compound, symmetry, system, theory, result
InGaAl₄Sb₆, P3m1, +1.6% biaxial strain in the (0001) plane, PET-OMat-S (machine-learned potential), "strain-induced change in total energy 4.728 meV/atom; average in-plane normal stress (+ tensile, − compressive) 1.488 GPa"
zinc-blende GaN, -, -1.2% biaxial strain in the (001) plane, CHGNet 0.3.0 (machine-learned potential), "strain-induced change in total energy 2.161 meV/atom; average in-plane normal stress (+ tensile, − compressive) -2.320 GPa"
ordered ZrGe₀.₅Si₀.₅O₄, I-4, +1.2% uniaxial strain along [110], rigid-ion Morse (force field), strain-induced change in total energy 1.639 meV/atom; σ_uniaxial (tensile > 0) 4.246 GPa
Al2PAs, Pmn21, +0.8% biaxial strain in the (001) plane, GFN1-xTB (tight binding), "strain-induced change in total energy 1.243 meV/atom; average in-plane normal stress (+ tensile, − compressive) 1.147 GPa"
LiSrGaP2, I-4m2, "+2% uniaxial strain along [110], other dimensions held", SevenNet-l3i5 (machine-learned potential), strain-induced change in total energy 1.958 meV/atom; σ_uniaxial (tensile > 0) 1.512 GPa
YBiTe₃, R3m, +1.6% biaxial strain in the (0001) plane, MACE-MPA-0+D3(BJ) (machine-learned potential), "strain-induced change in total energy 3.335 meV/atom; average in-plane normal stress (+ tensile, − compressive) 0.988 GPa"
ordered Sb₂Se₁.₅Te₁.₅, Pm, "-3% uniaxial strain along [100], other dimensions held", PBE+D3(BJ), strain-induced change in total energy 4.910 meV/atom; σ_uniaxial (tensile > 0) -1.827 GPa
ordered Ta₀.₅Nb₀.₅Ru, P4/mmm, +3% biaxial strain in the (100) plane, PET-OMat-S (machine-learned potential), "strain-induced change in total energy 32.45 meV/atom; average in-plane normal stress (+ tensile, − compressive) 10.60 GPa"
NbTi₃O₈, C222, -0.5% biaxial strain in the (001) plane, MACE-MPA-0 (machine-learned potential), "strain-induced change in total energy 0.354 meV/atom; average in-plane normal stress (+ tensile, − compressive) -0.925 GPa"
KBBF (KBe₂BO₃F₂), R32, "-2.25% biaxial strain in the (0001) plane, other dimensions held", PET-MAD-S 1.6 (machine-learned potential), "strain-induced change in total energy 11.56 meV/atom; average in-plane normal stress (+ tensile, − compressive) -7.378 GPa"
CdAl₂HfO₆, P-3m1, +1.5% biaxial strain in the (0001) plane, PET-MAD-S 1.6 (machine-learned potential), "strain-induced change in total energy 3.835 meV/atom; average in-plane normal stress (+ tensile, − compressive) 3.575 GPa"
ReNbS₂Te₂, -, "2D sheet, +2.4% biaxial strain in its plane", SevenNet-0 (machine-learned potential), strain-induced change in total energy 8.441 meV/atom; average in-plane stress (tensile positive) 1.597 N/m
TiO2, P3221, -2.4% biaxial strain in the (11-20) plane, GGA-PBEsol, "strain-induced change in total energy 1.901 meV/atom; average in-plane normal stress (+ tensile, − compressive) -0.315 GPa"
Al4PAs3, Pmm2, "+3% biaxial strain in the (001) plane, other dimensions held", LAK, "strain-induced change in total energy 21.43 meV/atom; average in-plane normal stress (+ tensile, − compressive) 4.718 GPa"
TaNb3V2N6, P3m1, +1.5% biaxial strain in the (0001) plane, MACE-MPA-0 (machine-learned potential), "strain-induced change in total energy 9.093 meV/atom; average in-plane normal stress (+ tensile, − compressive) 9.283 GPa"
Ge₃Hf₃N₈, P-6, "-3% biaxial strain in the (0001) plane, other dimensions held", PET-OMat-S+D3(BJ) (machine-learned potential), "strain-induced change in total energy 21.84 meV/atom; average in-plane normal stress (+ tensile, − compressive) -7.104 GPa"
LiNbO₃, P2₁/c, -3% uniaxial strain along [010], GGA-PBEsol, strain-induced change in total energy 3.542 meV/atom; σ_uniaxial (tensile > 0) -2.944 GPa
NiAl₇, Cmmm, "-3% uniaxial strain along [100], other dimensions held", EAM (force field), strain-induced change in total energy 5.918 meV/atom; σ_uniaxial (tensile > 0) -3.852 GPa
CuCo₂CrO₄, C2/m, -0.5% biaxial strain in the (001) plane, PET-OMat-S (machine-learned potential), "strain-induced change in total energy 0.586 meV/atom; average in-plane normal stress (+ tensile, − compressive) -1.613 GPa"
ordered Ge₁.₅Si₁.₅N₄, Pm, -0.75% uniaxial strain along [010], GGA-PBEsol, strain-induced change in total energy 0.984 meV/atom; σ_uniaxial (tensile > 0) -3.423 GPa
TaNbN, Cm, +1.6% uniaxial strain along [100], MACE-MPA-0 (machine-learned potential), strain-induced change in total energy 2.949 meV/atom; σ_uniaxial (tensile > 0) 4.351 GPa
SiO₂, Ima2, +4.5% shear strain between [001] and [100], GGA-PBE, strain-induced change in total energy 2.237 meV/atom; shearing stress (τ) 0.842 GPa
Ba₂ZrSnO₆, Fm-3m, +1.2% shear strain between [001] and [110], GGA-PBEsol, strain-induced change in total energy 0.564 meV/atom; shearing stress (τ) 1.067 GPa
InGa₅SbAs₅, P3m1, "+2% biaxial strain in the (0001) plane, other dimensions held", GGA-PBEsol, "strain-induced change in total energy 8.399 meV/atom; average in-plane normal stress (+ tensile, − compressive) 2.733 GPa"